Computed values

hydrogen-terminated silicon (110) surface with one H atom on each topmost Si, reaction Si-H* + PH3 → Si-PH2* + H2, 1.25 nm² supercell, gas pressure 10 Pa; transition-state theory on r2SCAN+rVV10 (remark: this method missed its lab check on sticking probabilities; with estimated vibrations); Arrhenius activation energy for reaction from the adsorbed state (250 °C) 2.04 eV; log10 A (s⁻¹), reaction from the adsorbed state, 250 °C 10.9; log10 of the first-order rate constant for reaction of the adsorbed species, in s⁻¹, at 250 °C -8.7; log10(k_−1/s⁻¹) for the reverse step at 250 °C -6.8; log10 of the reactive sticking coefficient at 250 °C -21.8
non-crystalline SiO2 with 4.1 surface OH groups per square nanometer, reaction [CH2O3S]H* + RuO4 → [CH2O3S]ORuO2(OH)* at a full inhibitor layer of methanesulfonic acid (bound by MeSO3H + OH* → CH3SO3* + H2O; 3.4 per nm²), less one molecule per cell,, 1.45 nm² supercell, gas pressure 10 Pa; transition-state theory on HSE06-D3(BJ)//r2SCAN+rVV10 (remark: not checked against measurements; an unconfirmed saddle; one patch of a glass that a learned potential made; the slab has a lower form; with estimated vibrations); Arrhenius activation energy for reaction from the adsorbed state (250 °C) 1.37 eV; log10 of the first-order rate constant for reaction of the adsorbed species, in s⁻¹, at 250 °C -1.7; log10(k_−1/s⁻¹) for the reverse step at 250 °C -9.8; log10 of the reactive sticking coefficient at 250 °C -12.1